ωB97M-V//PBE0-D3(BJ) predicts that the gas-phase reaction ZnH(NEtMe) → ZnH2 + MeN=CHMe (remark: not checked against measurements) has a single-step enthalpy barrier at 298 K of 163.9 kJ/mol, a GTS − G_reactants at 298 K and 1 bar, single step of 164 kJ/mol, a GTS − G_reactants at 500 K and 1 bar, single step of 163 kJ/mol and a GTS − G_reactants at 700 K and 1 bar, single step of 162 kJ/mol.

PBE0-D3(BJ)//ωB97X-D3(BJ) gives the homogeneous gas reaction in which IrF6 and AlCl3 swap ligands to yield IrClF5 and AlCl2F (remark: not checked against measurements; strong spin-orbit coupling is left out) an activation enthalpy ΔH‡ at 298 K (quartet pathway, relative to isolated reactants) of 43.5 kJ/mol.

ωB97M-V//ωB97X-D3(BJ) predicts that the gas-phase abstraction Ru(C2H5)Cp(CO)2 + OH → Ru(C2H4)Cp(CO)2 + H2O (remark: this method missed its lab check on activation energies) has an activation enthalpy at 298 K relative to the separated reactants on the doublet surface of -6.3 kJ/mol.

PBE0-D3(BJ)//ωB97X-D3(BJ) gives the gas-phase protolysis Ir(EtCp)(cod) + N2H4 → Ir(NH2NH)(cod) + EtCpH (EtCpH: 1-ethylcyclopentadiene, cod: 1,5-cyclooctadiene) (remark: the same calculation in ωB97M-V missed its lab check on activation energies; the saddle lies below the separated products) an enthalpy of the singlet transition state relative to the separated reactants at 298 K of 112.5 kJ/mol.

r2SCAN-D4//ωB97X-D3(BJ) (ωB97X-V for some structures) predicts that the gas-phase ligand exchange WCl6 + Zn(C2H5)2 → W(C2H5)Cl5 + Zn(C2H5)Cl (remark: not checked against measurements) has an enthalpy of the singlet transition state relative to the separated reactants at 298 K of 52.2 kJ/mol.

r2SCAN-D4//ωB97X-D3(BJ) predicts that BCl3 + N2H4 → BCl2NHNH2 + HCl (gas-phase protonolysis) (remark: the same calculation in ωB97M-V missed its lab check on activation energies) has an enthalpy of the singlet transition state relative to the separated reactants at 298 K of -13.0 kJ/mol.

ωB97M-V//ωB97X-D3(BJ) gives Rh(CH2CHCH2)(CO)2 + HCOOH → Rh(HCOO)(CO)2 + CH3CHCH2 (gas-phase protonolysis) (remark: this method missed its lab check on activation energies; part of the path wasn't followed, so the barrier may be higher) an enthalpy of the singlet transition state relative to the separated reactants at 298 K of 68.5 kJ/mol.

ωB97M-V//ωB97X-D3(BJ) gives the gas-phase reaction Si(CH3)3(NHSi(CH3)3) + Si(OH)(NH2)3 → Si(CH3)3(OSi(NH2)3) + Si(CH3)3(NH2) (second reactant: a molecular model of a silanol on nitride; surface modeled: silicon nitride) (remark: not checked against measurements) an enthalpy of the singlet transition state relative to the separated reactants at 298 K of 84.0 kJ/mol.

r2SCAN-D4//PBE0-D3(BJ) gives the gas-phase reaction Sc(dmap)3 + H2O → Sc(OH)(dmap)2 + Hdmap (dmap: 1-dimethylamino-2-propoxo) (remark: not checked against measurements; the saddle lies below the separated products; the reactants first form a complex; the barrier from the reactants' complex may be much higher) a Δ‡H (one step, 298 K, from separated reactants) of -25.9 kJ/mol.

CCSD(T)//PBE0-D3(BJ) predicts that the gas-phase reaction Ti(CH3)2Cp2 → Ti(CH2)Cp2 + CH4 (remark: the same calculation in ωB97M-V missed its lab check on main-group barriers) has a single-step activation enthalpy at 298 K of 112.7 kJ/mol.

ωB97M-V//PBE0-D3(BJ) predicts that the gas-phase reaction Al(C2H5)2(EtCp) → AlH(C2H5)(EtCp) + C2H4 (remark: this method missed its lab check on main-group barriers) has a single-step activation enthalpy at 298 K of 165.4 kJ/mol.

CCSD(T)//ωB97X-D3(BJ) gives the gas-phase silylation InCl3 + SiHCl3 → In(SiCl3)Cl2 + HCl (remark: not checked against measurements; its basis overbinds saddles with such heavy atoms, so the barrier is probably too low) an enthalpy of the singlet transition state relative to the separated reactants at 298 K of 151.4 kJ/mol.

PBE0-D3(BJ)//ωB97X-D3(BJ) predicts that the gas-phase reaction MoH2Cp2 + Si(NH2)3 → MoHCp2 + SiH(NH2)3 (second reactant: a molecular model of a K centre, which is a threefold Si with an unpaired electron; surface modeled: silicon nitride) (remark: not checked against measurements) has an activation enthalpy at 298 K relative to the separated reactants on the doublet surface of -44.5 kJ/mol.

r2SCAN-D4//PBE0-D3(BJ) predicts that the gas-phase reaction Sb(OiPr)3 + NH3 → Sb(NH2)(OiPr)2 + iPrOH (remark: not checked against measurements; the barrier from the reactants' complex may be much higher) has a Δ‡H (one step, 298 K, from separated reactants) of 44.2 kJ/mol.

CCSD(T)//PBE0-D3(BJ) predicts that the gas-phase reaction Zr(NHiPr)(NMe2)3 → Zr(NH2)(NMe2)3 + propene (remark: not checked against measurements) has a single-step enthalpy barrier at 298 K of 279.7 kJ/mol.

rev-vdW-DF2//PBE0-D3(BJ) gives the gas-phase reaction Al(iPr-amd)I2 → AlHI2 + CH3CH(CH3)NC(CH3)NC(CH3)CH3 (iPr-amd: N,N'-diisopropylacetamidinate) (remark: the same calculation in ωB97M-V missed its lab check on main-group barriers; the saddle lies below the separated products; a bond opens before this saddle, over an unknown barrier) a single-step activation enthalpy at 298 K of 162.6 kJ/mol.